Computed values

With PBEsol, we obtain for LaSc2In3 (space group P4/mmm) a frequency of the lowest Γ-point optical mode (negative values denote imaginary frequencies) of 72.44 cm⁻¹.
Calculations on ordered In0.5Al0.5As0.25Sb0.75 (space group P3m1) with MACE-MPA-0 (machine-learned potential) yield a frequency of the lowest Γ-point optical mode (negative values denote imaginary frequencies) of 33.02 cm⁻¹.
Calculations on MgAu2F8 (space group C2/m) with PET-MAD-S 1.6+D3(BJ) (machine-learned potential) yield a frequency of the lowest Γ-point optical mode (negative values denote imaginary frequencies) of 20.90 cm⁻¹.
Calculations on AsGeRu2Sr (space group I4mm) with PET-OMAD-S (machine-learned potential) yield a frequency of the lowest Γ-point optical mode (negative values denote imaginary frequencies) of 117.4 cm⁻¹.